Calculated properties

| Formula | Space group | Method | Result |
|---|---|---|---|
| strontium dysprosium rhodium oxide Sr3DyRhO6 | R-3c | r2SCAN | G 65.7 GPa; tensile modulus 167 GPa; Poisson ratio 0.27; D_calc 6.64 g/cm^3; bulk modulus 118 GPa; universal anisotropy 0.31 |
| Ti-Ni compound TiNi3 | P63/mmc | r2SCAN | NN Ni–Ni separation 2.45 Å; Ti–Ni nearest-neighbor distance 2.53 Å |
| sodium molybdenum fluoride Na2MoF5 | C2/c | r2SCAN+U | ΔH_f -2.92 eV per atom |
| C11H19ClN2Pd | P-1 | r2SCAN+rVV10 | 2p orbital population per C atom (occupied states) 2.9; band center ε_2p − E_VBM of occupied C states -5.04 eV; 3p orbital population per Cl atom (occupied states) 5.6; band center ε_3p − E_VBM of occupied Cl states -1.95 eV |